compound  space group  method  bulk modulus [GPa]
SrCaO2  I41/amd, tetragonal  vdW-DF-C09  110
Rb2SnH6  P-3m1, trigonal  HSE06  15
Y2S2Te  Immm  PBEsol  50
Fr2MoAgCl6  Fm-3m, cubic  optPBE-vdW  29
Mg4ZnSe5  R3m, rhombohedral  PET-MAD-S 1.6 (machine-learned potential)  49
AuGa4AlSb6  P3m1, trigonal  PET-OMAD-S (machine-learned potential)  50
SrMgAg  P4/nmm, tetragonal  PET-OMAD-S (machine-learned potential)  30
CsCdSb  P63/mmc, hexagonal  PET-OMAD-S+D3(BJ) (machine-learned potential)  26
V3Mo2  R-3m, rhombohedral  HSE06  237
SrIrNiZn  R3m  MACE-MPA-0 (machine-learned potential)  70
NiAgAl4  P4/mmm, tetragonal  HSE06  95
Mg2ZrRh4Ge  P4/mmm, tetragonal  PBEsol  173
ZnNiP  P4/nmm  HSE06  138
Sr2Sn  Fm-3m  LDA  30
Pt4Pd  R-3m, rhombohedral  PBEsol  272
In2TeSe  P-6m2, hexagonal  optPBE-vdW  20
Cd2MgZn3Te6  P1, triclinic  PBEsol  44
Sn2TeSe4S2  C2, monoclinic  HSE06+D3(BJ)  38
Cd2HgSeTe2  Imm2, orthorhombic  PBEsol  44
SrPbTeO6  P312, trigonal  MACE-MPA-0+D3(BJ) (machine-learned potential)  81
In2PdNi  P4/mmm, tetragonal  AM05  137
IrCu  P4/nmm, tetragonal  optB86b-vdW  227
SrThCl6  R-3, rhombohedral  PBEsol  8
SrCaNCl  P63mc, hexagonal  PBEsol  58
La2NCl  R-3m, rhombohedral  HSE06  72
Sr2Ag2PAs  P-6m2, hexagonal  PBEsol  60
ZrTi3F8  R3m, rhombohedral  rVV10  57
CsMgCuSe2  Cmme, orthorhombic  PET-OMat-S (machine-learned potential)  18
Li2InAlS2Se2  P1  MACE-MPA-0 (machine-learned potential)  36
Hf4SiC2As  P-6m2, hexagonal  PBEsol  176
TiAuAl  F-43m, cubic  LDA  140
Sn4BN3  Pm-3m  HSE06  160